DFT results

r²SCAN+rVV10 gives an N atom (bonded to 3 H, and to Hf of the surface; donating an H bond to O) of intact adsorbed NH3 on aminated monoclinic HfO2(001) slab with 3.8 NH2 and 3.8 OH per nm², both in bridge sites (surface concentration Γ = 0.95 nm⁻²) (remark: the surface is metastable, as it has a lower form) a minimum N–H bond length of 1.01 Å, a maximum bond distance r_max(N–H) of 1.02 Å, a d(N–Hf_surf) of 2.42 Å, a donated H-bond length (H···O) of 2.20 Å and a z − z(top heavy atom of the adsorbate-free surface) of 0.9 Å.